Calculated properties

At the r²SCAN+SOC level, V3NbN4 [I4/mmm] shows a density of states within about 0.2 eV of the Fermi level of 0.785 states/eV per atom.
At the AM05 level, tetragonal ZrTa2Al4 [I4/mmm] (remark: doubtful: the average over energy may be far from the value at the Fermi level itself, and can even change the other way) shows a density of states within about 0.2 eV of the Fermi level of 0.318 states/eV per atom.
According to r²SCAN+rVV10, tetragonal In2Pd3Zn [P4/mmm] has a density of states within about 0.2 eV of the Fermi level of 0.327 states/eV per atom.
At the LDA level, tetragonal Hf2RuCu [P4/mmm] shows a density of states within about 0.2 eV of the Fermi level of 0.685 states/eV per atom and a mean Fermi velocity of 3.595 10⁵ m/s.
According to LDA, WC-type molybdenum mononitride [P-6m2] ([1-100]–[11-20] shear strain: +2.25%) has a density of states within about 0.2 eV of the Fermi level of 0.523 states/eV per atom, a mean Fermi velocity of 6.484 10⁵ m/s, an energy relative to the unstrained cell of 3.725 meV/atom and a shear stress of 5.458 GPa.
At the mBEEF level, TiAgAl5 [P4/mmm] shows a density of states within about 0.2 eV of the Fermi level of 0.363 states/eV per atom.
According to PBEsol, tetragonal Hf2Pd3Ag [P4mm] has a density of states within about 0.2 eV of the Fermi level of 0.357 states/eV per atom, a shear modulus (Hill average) of 62.76 GPa, a Young's modulus (Hill average) of 167.5 GPa, an elastic constant C11 of 213.6 GPa, an elastic constant C12 of 164.9 GPa and an elastic constant C13 of 121.3 GPa.
According to r2SCAN, Ba3AlO [Pm-3m] has a density of states within about 0.2 eV of the Fermi level of 0.960 states/eV per atom, a Drude plasma energy (mean over directions) of 3.136 eV and a resistivity times mean free path, ρλ (mean over directions) of 16.54 10⁻¹⁶ Ω m².
According to r2SCAN, hexagonal LaCu2In3 [P6/mmm] has a density of states within about 0.2 eV of the Fermi level of 0.355 states/eV per atom, a shear modulus (Hill average) of 41.71 GPa, a Young's modulus (Hill average) of 106.2 GPa, an elastic constant C11 of 124.8 GPa, an elastic constant C12 of 53.40 GPa and an elastic constant C13 of 51.49 GPa.
According to r2SCAN, rhombohedral BaPdNiSi [R3m] (at the lattice parameters of BaPdNiGa) has a density of states within about 0.2 eV of the Fermi level of 0.639 states/eV per atom, a mean Fermi velocity of 4.806 10⁵ m/s, a Drude plasma energy (mean over directions) of 5.184 eV, a Drude plasma energy (in the basal plane) of 6.281 eV, a resistivity times mean free path, ρλ (mean over directions) of 12.18 10⁻¹⁶ Ω m² and a resistivity times mean free path, ρλ (in the basal plane) of 8.336 10⁻¹⁶ Ω m².
According to r2SCAN, Ti3C [Cmmm] has a density of states within about 0.2 eV of the Fermi level of 0.685 states/eV per atom, a mean Fermi velocity of 2.874 10⁵ m/s, a Drude plasma energy (mean over directions) of 3.596 eV and a resistivity times mean free path, ρλ (mean over directions) of 12.96 10⁻¹⁶ Ω m².
At the HSE12s level, TaNbAsP [Pmm2] (-1% biaxial strain in the (001) plane) shows a density of states within about 0.2 eV of the Fermi level of 0.095 states/eV per atom, an energy relative to the unstrained cell of 4.191 meV/atom and a mean in-plane stress, positive in tension of -4.038 GPa.
According to PBEsol, cubic Nb3CrC4 [Pm-3m] (ε_biax = -2% in the (001) plane) has a density of states within about 0.2 eV of the Fermi level of 0.393 states/eV per atom, a spin polarisation near the Fermi level of 11.77 %, a largest spin moment on one atom of 1.792 μB, an energy relative to the unstrained cell of 21.76 meV/atom and a mean in-plane stress, positive in tension of -17.04 GPa.
According to HSE12, ScTi3Ag4 [I4mm] (on the lattice of Zr3ScAg4) has a density of states within about 0.2 eV of the Fermi level of 0.538 states/eV per atom.
According to MS-B86bl, tetragonal AuNiSn [P4/nmm] (at the lattice parameters of CuNiSn) has a density of states within about 0.2 eV of the Fermi level of 0.550 states/eV per atom.
According to HISS, orthorhombic VNiIrPt [Pmmm] has a density of states within about 0.2 eV of the Fermi level of 0.249 states/eV per atom, a spin polarisation near the Fermi level of 5.19 % and a largest spin moment on one atom of 1.381 μB.
According to PBEsol, tetragonal AgCuZnAl [P4mm] has a density of states within about 0.2 eV of the Fermi level of 0.184 states/eV per atom, a mean Fermi velocity of 11.34 10⁵ m/s, a shear modulus (Hill average) of 37.49 GPa, a Young's modulus (Hill average) of 102.1 GPa, an elastic constant C11 of 150.8 GPa and an elastic constant C12 of 109.2 GPa.
According to vdW-DF, trigonal WSi2C3 [P3m1] has a density of states within about 0.2 eV of the Fermi level of 0.273 states/eV per atom.
According to rev-vdW-DF2, cubic Nb3Pd [Pm-3n] (at the lattice parameters of V3Pd) has a density of states within about 0.2 eV of the Fermi level of 0.934 states/eV per atom.
According to HSE06, rhombohedral Sr2Au3Ge [R-3m] ((0001) plane strained biaxially by +1.5%, remaining dimensions unchanged) has a density of states within about 0.2 eV of the Fermi level of 0.418 states/eV per atom, an energy relative to the unstrained cell of 4.517 meV/atom and a mean in-plane stress, positive in tension of 2.059 GPa.
According to MGGAC, TiPtNiZn [I-4m2] (-2.25% uniaxial strain along [100]) (remark: doubtful: the average over energy may be far from the value at the Fermi level itself, and can even change the other way) has a density of states within about 0.2 eV of the Fermi level of 0.496 states/eV per atom.
At the HSE12 level, MoSi2-type Cr2Al (ε_[100] = +2%, uniaxial) shows a density of states within about 0.2 eV of the Fermi level of 0.382 states/eV per atom, a mean Fermi velocity of 5.719 10⁵ m/s, an energy relative to the unstrained cell of 5.611 meV/atom and a uniaxial stress, positive in tension of 7.173 GPa.
According to vdW-DF2, PdCoO2 delafossite ((0001) plane strained biaxially by +2.4%, remaining dimensions unchanged) has a density of states within about 0.2 eV of the Fermi level of 0.276 states/eV per atom, a mean Fermi velocity of 3.337 10⁵ m/s, an energy relative to the unstrained cell of 13.80 meV/atom and a mean in-plane stress, positive in tension of 7.766 GPa.
At the r²SCAN+rVV10 level, orthorhombic PtNiGeSi [Pmc21] shows a density of states within about 0.2 eV of the Fermi level of 0.243 states/eV per atom.